[PBEsol] GaK4Br5 (I4, #79): lowest Γ-point phonon frequency excluding acoustic modes (imaginary reported as negative) = 36.69 cm⁻¹, average high-frequency dielectric constant = 3.130, direction-averaged n(0) = 1.769, Δn (n_e − n_o) = 0.027
[HSE06] HfSiO4 (Pnc2, #30), same cell size and shape as SiGeO4: calculated minimum direct energy gap = 6.893 eV
[r2SCAN] Au2HgSiSe4 (I-42m): cell volume per atom = 25.5 A^3/atom
[LDA] 10H-SiC (P3m1), -0.5% uniaxial strain along [0001]: strain energy E_s = 0.452 meV atom⁻¹, uniaxial normal stress (compression negative) = -2.771 GPa